Computed values

According to r2SCAN, CdSn2O2Br2 (C2/m) has a r2SCAN gap without SOC of 2.33 eV.
According to r2SCAN, ordered Sr0.75Ca0.25O (Cmmm) has a r2SCAN gap without SOC of 3.78 eV.
At the r2SCAN level, Ti2Ir2BiSb (Pm) shows a r2SCAN gap without SOC of 1.04 eV.
At the r2SCAN level, Fr2KAl3F12 (R-3m) shows a r2SCAN gap without SOC of 7.72 eV.
According to r2SCAN, Ca2TaN3 (Cmc21) has a r2SCAN gap without SOC of 3.38 eV.
According to r2SCAN, C3H8N10O4 (P-1) has a r2SCAN gap without SOC of 1.94 eV.
At the r2SCAN level, Ca(H2PO4)2·H2O (P-1) shows a r2SCAN gap without SOC of 6.33 eV.
At the r2SCAN level, Cs2LiAsBr6 (Fm-3m) shows a r2SCAN gap without SOC of 2.57 eV.
According to r2SCAN, K2Ca3Cl8 (C2/m) has a r2SCAN gap without SOC of 6.15 eV.
According to r2SCAN, C6H24F6N2O2Sn (C2/m) has a r2SCAN gap without SOC of 5.91 eV.
At the r2SCAN level, CsZn2ScBr8 (R-3) shows a r2SCAN gap without SOC of 2.60 eV.
According to r2SCAN, ThTe3 (P21/m) has a r2SCAN gap without SOC of 0.68 eV.
At the r2SCAN level, RbSeH (P21/m) shows a r2SCAN gap without SOC of 3.21 eV.
According to r2SCAN, FrAg2AuS2 (C2/m) has a r2SCAN gap without SOC of 2.02 eV.
According to r2SCAN, Sr2Ga2SiO7 (P21) has a r2SCAN gap without SOC of 4.18 eV.
At the r2SCAN level, AgMnO4 (P21/c) shows a r2SCAN gap without SOC of 0.73 eV.
According to r2SCAN, C24H20Cd2Cl2N12O2 (P-1) has a r2SCAN gap without SOC of 1.98 eV.
At the r2SCAN level, C2H10BGa (P212121) shows a r2SCAN gap without SOC of 5.80 eV.
At the r2SCAN level, BiAuF6 (P41212) shows a r2SCAN gap without SOC of 1.88 eV.
According to r2SCAN, Li4ZnSeO6 (C2) has a r2SCAN gap without SOC of 2.87 eV.
At the r2SCAN level, C8H8Cl2N2 (P21/c) shows a r2SCAN gap without SOC of 3.50 eV.
At the r2SCAN level, orthorhombic Ag8GeS6 shows a r2SCAN gap without SOC of 0.95 eV. Experimentally, Ag8GeS6 (Pna21) has a band gap of 1.39 eV (single crystal, photocurrent quantum yield spectra).
According to r2SCAN, C25H30Cl2FeN6O8 (P1) has a r2SCAN gap without SOC of 2.40 eV.
At the r2SCAN level, H2BOF3 (P21/c) shows a r2SCAN gap without SOC of 8.96 eV.
At the r2SCAN level, KAgZrF6 (P312) shows a r2SCAN gap without SOC of 3.87 eV.
According to r2SCAN, CuSiAsS (R3m) has a r2SCAN gap without SOC of 0.39 eV.
At the r2SCAN level, Hg6Ge2O7 (C2/m) shows a r2SCAN gap without SOC of 1.91 eV.
At the r2SCAN level, CaSb2Te4 (R-3m) shows a r2SCAN gap without SOC of 0.69 eV.
At the r2SCAN level, ScAlTeO6 (P-31c) shows a r2SCAN gap without SOC of 4.00 eV.
According to r2SCAN, Ca3ZnO4 (Cmmm) has a r2SCAN gap without SOC of 3.68 eV.
At the r2SCAN level, Fr2H2Po (C2/c) shows a r2SCAN gap without SOC of 2.47 eV.
According to r2SCAN, Na2Sb2(C2O4)F6 (C2/c) has a r2SCAN gap without SOC of 3.47 eV.